DFT results

Q: What does DFT (PBE) give for MoW₂Nb₃ (space group P3m1, no. 156) (uniaxial [112̄0] strain of -1.6%)?
A: The average DOS within approximately ±0.2 eV of the Fermi level is 0.642 states/eV per atom, the ΔE vs. the undeformed cell is 3.018 meV atom⁻¹ and the applied uniaxial stress (σ > 0 for tension) is -3.317 GPa.

Q: What does DFT (PBE) give for BaSrAl7Ge (space group P4mm) (+3% biaxial strain in the (001) plane, other dimensions held)?
A: The average DOS within approximately ±0.2 eV of the Fermi level is 0.352 states/eV per atom, the ΔE vs. the undeformed cell is 13.38 meV atom⁻¹ and the mean in-plane stress σ∥ (positive = tensile) is 3.025 GPa.

Q: What does DFT (PBEsol) give for NbZrN₂ (space group P4/mmm, no. 123)?
A: The average DOS within approximately ±0.2 eV of the Fermi level is 0.434 states/eV per atom and the average vF is 8.547 10⁵ m/s.

Task: estimate the RPBE result for Co₃VN (space group Pm3̄m, no. 221) (ε_biax = +1.5% in the (001) plane).
Answer: average DOS within approximately ±0.2 eV of the Fermi level 1.014 states/eV per atom, spin polarization near the Fermi level 35.28 % and maximum spin magnetic moment on a single atom 1.421 μB

Task: estimate the DFT (PBEsol) result for InLuN₂ (space group P4/mmm, no. 123) (same cell size and shape as LaInN₂).
Answer: average DOS within approximately ±0.2 eV of the Fermi level 0.190 states/eV per atom and average vF 2.592 10⁵ m/s

Q: What does SCAN give for NiPtGe₂ (space group Pmc2₁, no. 26)?
A: The average DOS within approximately ±0.2 eV of the Fermi level is 0.268 states/eV per atom.

Q: What does rVV10 give for Sn₂C₅Si (space group R3m, no. 160)?
A: The average DOS within approximately ±0.2 eV of the Fermi level is 0.066 states/eV per atom.

Task: estimate the DFT (PBEsol) result for Zn₂AgCo (space group P4/mmm, no. 123) (ε_biax = +0.5% in the (001) plane) (remark: doubtful).
Answer: average DOS within approximately ±0.2 eV of the Fermi level 0.492 states/eV per atom

Q: What does vdW-DF-cx give for TaCuRbN₂ (space group P4̄m2, no. 115)?
A: The average DOS within approximately ±0.2 eV of the Fermi level is 0.586 states/eV per atom.

Q: What does DFT-LDA give for Zr₂C (space group R3̄m, no. 166)?
A: The average DOS within approximately ±0.2 eV of the Fermi level is 0.495 states/eV per atom and the average vF is 3.929 10⁵ m/s.

Task: estimate the LDA+SOC result for HgSr₃ (space group Fm3̄m, no. 225).
Answer: average DOS within approximately ±0.2 eV of the Fermi level 0.971 states/eV per atom and average vF 2.717 10⁵ m/s

Q: What does DFT (PBEsol) give for Ga2Al2N3As (space group Pm) (+1% uniaxial strain along [100])?
A: The average DOS within approximately ±0.2 eV of the Fermi level is 0.062 states/eV per atom, the ΔE vs. the undeformed cell is 0.889 meV atom⁻¹ and the applied uniaxial stress (σ > 0 for tension) is 2.171 GPa.